When the neutral Ba vacancy (V_{Ba}) (site 1 of 2) in Ba2BiNbO6 [R3] (30-atom cell, from the pure elements) is calculated with r²SCAN (remark: doubtful), the formation enthalpy is 6.71 eV.
We ran r²SCAN on Ag2RaS4Sn [I222] and found that its me* is 0.31 m0.
When Fe11Si5 [Pm-3m] is calculated with PBEsol+DMFT, the maximum long-time d-shell magnetic moment in the paramagnetic phase is 2.353 μ_B and the maximum instantaneous local moment of a d shell is 2.613 μ_B.
When CdLa3Li2Pd3 [Amm2] is calculated with GGA-PBEsol, the density of states within about 0.4 eV of the Fermi energy is 0.668 states/eV per atom and the formation energy referenced to the P-62m phases of LiLaPd and CdLaPd is 2.469 meV atom⁻¹.
We ran GGA-PBEsol on AgCuO6V2 [Immm] and found that its formation energy from the elements is -1.67 eV/atom.
We ran SevenNet-0 (machine-learned potential) on NiPt7Zr [Fmm2] and found that its polycrystalline shear wave velocity is 1.521 km/s and its Debye temperature derived from elastic moduli is 204.9 K.
We ran HISS on the (100) surface of ScNbSi [I4/mmm] (3.8 Å film) (remark: doubtful: it includes the strain energy of another functional's geometry) and found that its γ_surf is 2.07 J/m^2.
When HfOZr2 [C2] is calculated with MACE-MPA-0 (machine-learned potential), the polycrystalline shear wave velocity is 2.734 km/s and the Debye temperature derived from elastic moduli is 348.4 K.